Computed values

Q: What does LDA on r2SCAN+rVV10 geometries give for an orthorhombic (Pca2_1) Hf0.5Zr0.5O2(001) ferroelectric capacitor with W(110) electrodes at zero bias (8 cation planes thick, ordered alloy, bcc W strained to fit the film, abrupt single-domain model, polarization counted from cubic fluorite, with Mg in place of all the outermost cations and 1 O removed for each outermost cation at its top interface) (remark: not checked against measurements; such voltages were far off in lab checks, mostly with the wrong sign)?
A: The built-in voltage (ΦBn,top − ΦBn,bottom)/q at D = 0 is 0.67 V.

Task: estimate the LDA on r2SCAN+rVV10 geometries result for an MFM capacitor at 0 V (ferroelectric: Pca21 Hf0.5Zr0.5O2 (111), both electrodes: Rh (111)) (6 cation planes thick, ordered alloy, fcc Rh strained to fit the film, abrupt single-domain model, polarization counted from cubic fluorite, with 1/2 O removed and 1/2 F added for each outermost cation at its top interface) (remark: not checked against measurements; such voltages were far off in lab checks, mostly with the wrong sign).
Answer: built-in voltage (ΦBn,top − ΦBn,bottom)/q at D = 0 -0.20 V